Task: estimate the ωB97M-V//r2SCAN+rVV10 result for the reaction phenol → OPh* + H* (by O-H scission, opening one of the surface's Si-O bonds) on a-SiO$_{2}$ slab with 4.1 surface OH per nm² (1.45 nm² cell) (remark: r2SCAN+rVV10 missed its lab check on barriers; a lower path may exist; one patch of a glass that a learned potential made; the adsorbed and transition states count from slightly different forms of the surface; the slab has a lower form).
Answer: activation barrier relative to the adsorbed state 1.70 eV

Q: What does rev-vdW-DF2//r2SCAN+rVV10 give for the reaction aniline → NHPh* + H* (by N-H scission, opening one of the surface's Si-Si bonds) on Si(100)-(2×1) with one Si–NH$_{2}$ and one Si–H per dimer and all Si–NH$_{2}$ sites along the same edge of the row (1.18 nm² cell) (remark: r2SCAN+rVV10 missed its lab check on barriers; the saddle covers only part of the step)?
A: The activation barrier relative to the adsorbed state is 1.17 eV and the ΔE‡ relative to the separated reactants is 0.54 eV.